* solid Ni(tmeda)(C8H4F3O2S)2 (C8H4F3O2S has SMILES O=C(C=C([O-])C(F)(F)F)c1cccs1), molecular crystal, space group P21/c, 4 formula units per primitive cell: r²SCAN+rVV10//rev-vdW-DF2 (remark: the same calculation in rev-vdW-DF2 missed its lab check on differences between like compounds) electronic energy change on sublimation (no vibrational terms) 172.3 kJ/mol, sublimation enthalpy at 298 K, estimated as the static lattice energy magnitude minus 2RT 167.4 kJ/mol
* solid Y(C5Me5)2(C6H8N) (C6H8N has SMILES Cc1ccc(C)[n-]1), molecular crystal, space group P21/c, 4 formula units per primitive cell: PBE0-D4//rev-vdW-DF2 (remark: the same calculation in rev-vdW-DF2 missed its lab check on differences between like compounds) electronic energy change on sublimation (no vibrational terms) 124.4 kJ/mol, sublimation enthalpy at 298 K, estimated as the static lattice energy magnitude minus 2RT 119.4 kJ/mol, D4 dispersion contribution to the static sublimation energy 144.2 kJ/mol